Computed values

r²SCAN + Boltzmann transport with a constant mean free path predicts that tetragonal Pt3Ga (space group No. 127) (r2SCAN structure) (remark: this method missed its lab check; the mean Hall coefficient's sign depends on the scattering that is assumed; the bands' parts of the mean Hall coefficient nearly cancel, so unequal scattering could change even its sign) has a 295 K ordinary Hall coeff. (low field, B along a, − for electrons, + for holes) of -2.33 ×10⁻¹⁰ m³/C, a weak-field ordinary Hall constant at 295 K for a c-axis field (positive if hole-like) of 0.318 ×10⁻¹⁰ m³/C and a direction-averaged ordinary low-field Hall coefficient RH at 295 K (negative for electrons) of -1.45 ×10⁻¹⁰ m³/C.
r²SCAN with semicore states predicts that an In atom (bonded to 6 O at 2.13 to 2.28 Å) in amorphous 10:1:1 indium-gallium-zinc oxide (defect-free, quenched sample 3) (remark: such values missed their lab check, which had only other elements; a learned potential made the glass) has a ¹¹⁵In C_Q of 97 MHz.
HSE06 gives an oxygen–hafnium divacancy in monoclinic HfO2 (space group No. 14) (charge -3, spin 1/2, on the O site with 3 Hf at a mean 2.08 Å, about C1 symmetry, nucleus: O with 4 Hf at 2.10 to 2.27 Å, 2.1 Å from the atom with the most spin) a Fermi contact hyperfine coupling a_iso of ¹⁷O of -6.55 MHz, an A_dip(¹⁷O) (A∥ = A_iso + 2A_dip) of -1.76 MHz, a net spin within the atom's Voronoi cell of 0.013 electrons, a s contribution to the site's PAW-sphere spin magnetisation of 0.001 electrons and a net p-electron spin within the atom's projector augmented-wave sphere of 0.005 electrons.
rev-vdW-DF2 gives the reaction cyclo[CCHCCHCH]* → CHCCHCHC* on N-terminated ε-TaN(10-11) a TS bond distance of the cleaving C–C bond of 2.26 Å, an absolute value of the transition-state imaginary frequency, frozen slab of 264 1/cm, a net QTAIM charge on the adsorbate in the transition state of -1.60 e and a ΔZPE‡ (forward) of -0.08 eV.
r2SCAN gives an O atom (bonded to 2 In, 1 Ga and 1 Zn at 1.89 to 2.24 Å) in melt-quenched amorphous InGaZnO4 (quench rate 270 K/ps) (defect-free, quenched sample 8) (remark: such values missed their lab check; a learned potential made the glass) a C_Q (e²qQ/h) of ¹⁷O of -3.17 MHz and a quadrupolar asymmetry parameter ηQ of 0.82.
LAK ΔSCF on r²SCAN geometries gives a Zn atom (neighbours O at 1.93, 1.95 and 2.00 Å; H at 1.76 Å; nearest metal Zn at 3.08 Å; 1.76 Å from the defect) at an O vacancy holding one H (charge +1; as H on metal; the missing O was bonded to 1 In and 3 Zn; nearest metals Zn at 1.9 Å, Zn at 1.9 Å, Zn at 1.9 Å, In at 2.4 Å and Zn at 3.4 Å) in amorphous 1:1:4 indium-gallium-zinc oxide (remark: not checked against measurements; a learned potential made the glass; without the cell's charged background, about 0.2 eV higher per unit of positive charge) a Zn 2p XPS binding energy shift vs. the mean over Zn atoms in the defect-free film of 0.36 eV.
r²SCAN+rVV10 gives pseudomorphic W/Au(100) (3 monolayers) a work function (WF) of 4.62 eV, a minimum interatomic distance between the first monolayer and substrate Au of 2.83 Å, a QTAIM (Bader) charge per atom of the first layer of 0.40 e, an unsigned Hirshfeld spin moment per atom in the outermost layer of 0.00 μB and a d-band center (εd) of the topmost layer relative to EF of -0.01 eV.
rev-vdW-DF2 gives the reaction Al(C2H5)2(dmap)* → Al(C2H5)2* + dmap* on Al/Ni-terminated NiAl(110) (dmap: 1-dimethylamino-2-propoxide) a TS Al···O distance (bond cleavage) of 3.08 Å, an absolute value of the transition-state imaginary frequency, frozen slab of 55 1/cm, a net QTAIM charge on the adsorbate in the transition state of -0.43 e and a ΔZPE‡ (forward) of -0.01 eV.
r2SCAN gives interstitial Ge in zinc-blende SiGe (space group F-43m) (an ordered alloy, net spin 1 μB at charge +1 and 0 μB at charge 0, in a metastable form at charge +1) (remark: one charge is never the lowest (negative U); the same atoms are lower as another defect; one charge would lose its carrier to a band; such values missed their lab check) a reorganization energy in charge state 0, from the optimized geometry of charge state +1 of 0.41 eV.
ωB97X-D3(BJ) gives gaseous OF2⁻ (doublet, much stretched, anion of: oxygen difluoride) a distance between the closest pair of oxygen and fluorine atoms of 1.416 Å and a θ_F-O-F of 111 deg.
harmonic transition-state theory on RPBE//rev-vdW-DF2 gives the reaction H2O* + F* → HF* + OH* on the W(110) surface (remark: a lower minimum lies just before the saddle) a log10 of the forward rate constant in site⁻¹ s⁻¹ at 200 °C and unit coverages of 7.4, a log10 of the forward rate constant in site⁻¹ s⁻¹ at 300 °C and unit coverages of 8.3 and a log10 of the forward rate constant in site⁻¹ s⁻¹ at 400 °C and unit coverages of 8.9.
harmonic transition-state theory on RPBE//rev-vdW-DF2 predicts that the reaction MoCp2* → Mo(Cp)* + (Cp)* on Mo/N-terminated β-Mo2N(001) has a log10 of the forward rate constant in s⁻¹ at 200 °C of 8.2, a log10 of the forward rate constant in s⁻¹ at 300 °C of 9.3, a log10 of the forward rate constant in s⁻¹ at 400 °C of 10.1 and a 300 °C reverse rate constant per site at unit coverages, log10(k/s⁻¹) of 6.2.
r²SCAN+rVV10 gives perovskite SrHfO3 with 2 N for O and 1 O vacancy in 8 formula units (lowest arrangement found, stress-free, space group P1, pseudocubic axes a ≤ b ≤ c) (remark: not checked against measurements) a lattice constant a of 4.068 Å, a b lattice parameter of 4.083 Å, a c lattice parameter of 4.105 Å, a cell volume per formula unit of 68.18 Å^3, a mean angle subtended at a shared anion by adjacent octahedral cations of 158.7 deg and a maximum absolute deviation of the lattice angles α, β, γ from 90° of 0.3 deg.
r²SCAN + harmonic transition-state theory gives interstitial carbon diffusion in trigonal Ni2Al3 (space group No. 164) (in the fastest direction, within the (001) plane, under 1 bar each of CH4 and H2, as if the solution stayed dilute and no compound formed) (remark: not checked against measurements) a base-10 logarithm of the permeability in atoms per meter per second at 100 °C of -31.2, a base-10 logarithm of the permeability in atoms per meter per second at 400 °C of -4.9 and a base-10 logarithm of the permeability in atoms per meter per second at 800 °C of 7.6.
r2SCAN predicts that am-WSi2 (without spin, neighbours within 0.45 Å of the summed covalent radii) (remark: a learned potential made the glass) has an average Si-Si interatomic distance between neighbors of 2.51 Å, a mean bond length between neighboring silicon and tungsten atoms of 2.62 Å and an average W-W interatomic distance between neighbors of 3.16 Å.
PBEsol (partly with r²SCAN force constants) + T-matrix gives arsenic-site phosphorus in zinc-blende GaAs (space group No. 216) (neutral) (remark: not checked against measurements) a resonant frequency of phonon–defect scattering of 3.2 THz.
PBE0-D3(BJ)//ωB97X-D3(BJ) gives the gas-phase ion-pair formation e⁻ + Sb(NMe2)3 → Sb(NMe2)2⁺ + NMe2⁻ + e⁻ (remark: not checked against measurements) a reaction threshold energy from thermochemistry at 0 K of 7.81 eV.
r²SCAN with spin–orbit coupling gives monoclinic CoSb2 (r2SCAN structure, axes b < a < c) (remark: its Fermi surface is small, so slight doping could change this greatly) a ρλ product (constant mean free path, from the direction-averaged conductivity) of 162 ×10⁻¹⁶ Ω m².
r2SCAN predicts that Cl migration by the interstitial mechanism in RuSi (space group Pm-3m) (at the highest saddle for diffusion in three dimensions, Cl next to 4 Si and 2 Ru) has a q_Bader(Cl) of -1.11 e and a Cl Bader volume of 12.9 Å^3.
ωB97M-V//PBE0-D3(BJ) predicts that the gas-phase reaction V(OEt)4 + H2O → V(OH)(OEt)3 + EtOH (remark: not checked against measurements) has a ΔH_298K for the reaction of 13.7 kJ mol⁻¹, a ΔrG (298 K, 1 bar) of 5 kJ mol⁻¹, a ΔrG (500 K, 1 bar) of -2 kJ mol⁻¹ and a ΔrG (700 K, 1 bar) of -10 kJ mol⁻¹.
optB88-vdW//rev-vdW-DF2 predicts that CCCCC(ads) → CCC(ads) + C2(ads) on Al-terminated theta-CuAl2(001) (remark: the same calculation in rev-vdW-DF2 missed its lab check; the surface itself rearranges) has an activation energy (Ea) relative to the adsorbed reactant state of 1.39 eV.
binary-encounter-Bethe (BEB) theory on Hartree-Fock orbitals with an ωB97M-V threshold predicts that gaseous Cu(OH) (name: hydroxocopper) (remark: not checked against measurements; Hartree-Fock's electronic state may differ from DFT's) has a total electron ionization cross section at 70 eV of 5.14 Å², a total electron ionization cross section at 100 eV of 5.41 Å², a total electron ionization cross section at 200 eV of 5.08 Å², a total electron ionization cross section at 500 eV of 3.57 Å² and a total electron ionization cross section at 1000 eV of 2.36 Å².
r²SCAN+rVV10 gives the reaction [C2H5O]* + Mo(NtBu)2(NMe2)2 → NMe2* + [C2H5O]Mo(NtBu)2(NMe2) (Mo(NtBu)2(NMe2)2 = bis(tert-butylimido)bis(dimethylamido)molybdenum) at a full inhibitor layer of ethanol (bound by EtOH → C2H5O* + ½ H2; 6.7 per nm²), less one molecule per cell, on TiN(100) (clean surface) (1.78 nm² cell) (remark: not checked against measurements) a reaction energy from the separated reactants to the adsorbed products of -0.32 eV and a net reaction energy with reactants and products at infinite separation of 0.43 eV.
HSE06//r²SCAN+rVV10 predicts that H-saturated Si(110) (one H bonded to each top Si atom) after 0.8 HF per nm² have been adsorbed (1.25 nm² cell) (remark: a rebuilt layer, which a real surface needn't reach; r2SCAN+rVV10 missed its lab check on level shifts) has a HOMO level of the slab's upper half relative to vacuum of -5.39 eV and an E_CBM − E_vac for the slab's top half of -3.71 eV.
r2SCAN gives near-interface oxygen vacancy in a-HfO2/a-InGaZnO4 (0.0 Å into the amorphous HfO2 from interface 1, total charge +1, reaction: H in the O vacancy → the vacancy + H on a nearby anion) (remark: one path at one site in one model; an end point may not be fully relaxed; may include a change elsewhere in the stack; more than one step, with one saddle converged; the path dips below its start; only H's modes are counted; not checked against measurements) a zero-point energy contribution to the forward reaction barrier for hydrogen (¹H) of -0.056 eV, a forward-barrier shift from zero-point motion with deuterium of -0.039 eV, a change in reverse barrier height due to zero-point energy, H case of -0.185 eV, a zero-point correction to the reverse barrier with deuterium of -0.131 eV, a change in reaction energy due to zero-point energy, for hydrogen of 0.129 eV and a ZPE correction to the reaction energy (D) of 0.092 eV.
LAK ΔSCF on r²SCAN geometries predicts that an O atom (neighbours Ga at 1.87 Å (which has 4 O), Zn at 1.91 Å (5 O), In at 2.13 Å (4 O), Zn at 2.16 Å (3 O); 2.5 Å from the defect) at interstitial H (charge -1; as H on metal; nearest metals Zn at 1.7 Å, Zn at 1.9 Å, In at 2.2 Å, Zn at 2.7 Å and Ga at 3.5 Å) in amorphous 1:1:2 indium-gallium-zinc oxide (remark: not checked against measurements; a learned potential made the glass; usually not the lowest form at this charge; without the cell's charged background, about 0.2 eV higher per unit of positive charge) has an O 1s XPS binding energy shift vs. the mean over O atoms in the defect-free film of 0.20 eV.
r²SCAN-D4//ωB97X-D3(BJ) gives gaseous WH6 (name: tungsten hexahydride) (remark: not checked against measurements) a vertical ionization potential of 10.72 eV, an adiabatic ionisation potential (AIP) for forming the rearranged cation of 8.70 eV, an electron affinity (vertical) of 0.94 eV, an adiabatic electron affinity of 1.40 eV and a vertical detachment energy of the anion of 2.56 eV.
HSE06-D3(BJ)//r²SCAN+rVV10 predicts that the reaction [CHO2]* + HfCp(NMe2)3 → NMe2* + [CHO2]Hf(C5H5)(NMe2)2 (HfCp(NMe2)3 = (cyclopentadienyl)tris(dimethylamido)hafnium) at a full inhibitor layer of HCOOH (bound by HCOOH + OH* → CHO2* + H2O; 4.1 per nm²), less one molecule per cell, on amorphous SiO2 film surface with an areal OH density of 4.1/nm² (1.45 nm² cell) (remark: not checked against measurements; one patch of a glass that a learned potential made; the slab has a lower form) has a reaction energy from the separated reactants to the adsorbed products of -0.67 eV.
ωB97M-V/SMD//B3LYP-D4 with no outer waters predicts that the reaction of aqueous Sb(OH)3 with H4SiO4 to form Sb(H3SiO4)(OH)2(H2O) (ligand, in any protonation state: silicate) (remark: not checked against measurements, and ωB97M-V/SMD's mean absolute error on binding constants is 8.1 log units) has a log K at 25 °C of -1.4 and a standard molar Gibbs energy of reaction at 25 °C of 7.7 kJ mol⁻¹.
ωB97M-V//ωB97X-D3(BJ) gives C2H4⁺ formation by elimination of neutral Ru(CO)3 from gas-phase Ru(C2H4)(CO)3⁺ (remark: not checked against measurements; far from the other functionals) a ΔE of dissociation at 0 K of 4.71 eV.
r²SCAN + one-dimensional multiphonon theory with HSE06 coupling predicts that Hg on Zr's site in monoclinic ZrO2 (space group P21/c) (net spin 1 μB at charge -3 and 0 μB at charge -4) (remark: one charge is never the lowest (negative U); it has rearranged away from the named sites; other routes probably dominate; the repulsion is overstated; such values missed their lab check badly, and real capture can be far faster) has a direct non-radiative multiphonon capture cross-section for electrons at room temperature, defect initially in charge state -3 of 4.2e-22 cm².
PBEsol ΔSCF on r²SCAN+rVV10 geometries predicts that an O atom (bonded to H and C) of intact adsorbed acetic acid on Co(0001) (clean surface) (coverage 1.19 per nm²) (remark: not checked against measurements) has a binding-energy shift ΔEb of the O 1s photoemission peak after adding the work function of the surface without adsorbates, taking O attached to H and C in gas-phase AcOH as zero of -1.42 eV.